First-principles data

The band of the Zr-O stretch of OH bonded to Zr (the lower in wavenumber of 2 such; 2 modes per cell) at the reacting site before the step Zr-O-H* + Hf(NMe2)4 → Zr-O-Hf(NMe2)3* + HNMe2 (earlier: ZrCl4 binds at O-H and loses Cl as HCl, then H2O replaces the grafted group's Cl with OH, releasing HCl (three times)) on hydroxylated α-cristobalite SiO2(101) (single silanols, 4.9 OH/nm²) (slab model with a cell area of 1.6 nm²) was studied in r2SCAN+rVV10 (remark: such values missed their lab check in r2SCAN+rVV10; less sure, as it couples to atoms that were held), where its minimum harmonic wavenumber among the band's modes equals 549 cm-1 and its upper end of the band's harmonic frequency range equals 581 cm-1.